Computed values

melt-quenched amorphous InGaZnO4 (quench rate 3 K/ps), O atom (bonded to 2 In and 1 Ga; 2.90 Å from the defect) at interstitial H (charge +1; as a hydroxyl; nearest metals Zn at 2.3 Å, In at 2.7 Å, In at 2.7 Å, In at 2.8 Å and Zn at 3.0 Å) by r2SCAN (remark: such values missed their lab check; a learned potential made the glass) → ¹⁷O quadrupole coupling C_Q (eQV_zz/h) 4.62 MHz, electric-field-gradient (EFG) asymmetry η 0.87
alpha-quartz SiO2, substitutional As impurity at the Si site, q = 0, S = 1/2, approximately C2 symmetry by PBEsol on HSE06 geometries (remark: this charge is never the stable one) → combined contribution of all arsenic atoms to the net spin magnetisation 0.37 electrons, combined contribution of all oxygen atoms to the net spin magnetisation 0.61 electrons, combined contribution of all silicon atoms to the net spin magnetisation 0.02 electrons